First-principles data

With r²SCAN+rVV10, we obtain for ScPSe4 (space group C2/m) a c_v at 298 K of 0.349 J/g·K.

Calculations on 3R-molybdenum sulfide selenide (at 600 K) with r²SCAN+rVV10 yield a 50% thermal conductivity accumulation frequency at 100 nm grain size of 98 cm-1 and a 90% thermal conductivity accumulation frequency at 100 nm grain size of 156 cm-1.

With r²SCAN, we obtain for Pt4SeS3 (space group P-4m2) an implicit (volume expansion) part of the temperature derivative of the energy gap at room temperature of -0.05 meV/K, a lattice expansion contribution to the zero-point renormalization of the band gap of -16 meV and a thermal expansion contribution to the band gap renormalization at room temperature (including zero-point expansion) of -24 meV.

Calculations on C6H10N4O8S2Zn (space group P-1) with r²SCAN+rVV10 (remark: without LO-TO splitting) yield an ω_max(Γ) of 3632 cm-1.